Formula, Space group, System, Functional, Remark, Result
P6/mmm ScB2(10-11) on Ia-3d Y3Al5O12(110), -, -, r2SCAN+rVV10 with HSE06 band edges, this method failed a lab check: a barrier's change between two metals on one substrate, electron injection barrier 1.63 eV; hole injection barrier 4.62 eV
"Fm-3m NbN(100) on F-43m SiC(110), fit 2", -, -, r2SCAN+rVV10 with HSE06 band edges, this method failed a lab check: a barrier's change between two metals on one substrate, electron injection barrier 0.714 eV; hole injection barrier 1.51 eV
Ti3AlC2(0001) on a LaYO3(110) substrate, -, -, r2SCAN+rVV10, this method failed a lab check: work of separation, W_sep 2.26 J m⁻²
Rh(111) on brookite-type TiO2(110), -, -, r2SCAN+rVV10, this method failed a lab check: a work of adhesion's change between two substrates, "W_sep 1.24 J m⁻²; min(W_sep, 2γ_metal) 1.24 J m⁻²; contact angle 122 deg"
LiNbO3(11-20) on a MgAs4(103) substrate, -, -, r2SCAN+rVV10 with HSE06 band edges, -, VBO (LiNbO3 − MgAs4) -3.80 eV; CBO (LiNbO3 − MgAs4) -0.164 eV
"rhombohedral Ga2O3(01-12) on an AlPO4(10-10) substrate, lattice match 2", -, -, r2SCAN+rVV10 with HSE06 band edges, -, VBO (Ga2O3 − AlPO4) 3.24 eV; CBO (Ga2O3 − AlPO4) 0.0303 eV
I41/amd WB(001) on P41212 TeO2(101), -, -, r2SCAN+rVV10 with HSE06 band edges, this method failed a lab check: a barrier's change between two metals on one substrate, electron injection barrier 1.62 eV; hole injection barrier 2.51 eV
ScAlN2(010) [wurtzite (10-10)] on a SrZrN2(10-14) substrate, -, -, r2SCAN+rVV10, -, W_sep 1.48 J m⁻²; shortest film–substrate distance 2.28 Å; interfacial dipole 0.572 eV
cubic GeTe(100) on a Ba2SnO4(001) substrate, -, -, r2SCAN+rVV10, -, W_sep 0.578 J m⁻²; shortest film–substrate distance 2.09 Å; interfacial dipole 3.80 eV
PtSe2(0001) on a NaInSe2(11-20) substrate, -, -, r2SCAN+rVV10, -, shortest film–substrate distance 3.00 Å; interfacial dipole 0.306 eV
monoclinic Sn2Cd2As3N, "C2, #5", "partner: MgO(001), face: (1 0 0)", DFT-r2SCAN, -, work of adhesion to MgO(001) (r2SCAN) 0.09 J m⁻²; W_adh/(2γ_film) on MgO(001) calculated with r²SCAN 0.07; interfacial energy γ with the (001) surface of MgO calculated using the r2SCAN functional 1.62 J m⁻²
Mo3Ga/amorphous HfO2, -, -, r2SCAN with HSE06 band edges, a learned potential made the glass; doubtful, hole injection barrier 3.88 eV
Ti6O(0001) on a K2S(111) substrate, -, -, r2SCAN+rVV10, this method failed a lab check: work of separation, W_sep 0.646 J m⁻²
"ZrSiSe(001) on a Sr2GeSe4(010) substrate, lattice match 2", -, -, r2SCAN+rVV10, -, shortest film–substrate distance 3.21 Å; interfacial dipole 0.367 eV
cubic VSi, "P2_13, #198", -, DFT-r2SCAN, -, bulk modulus 189 GPa
VFeSb, F-43m, (110) surface, DFT-r2SCAN, -, E_surf 1.48 J m⁻²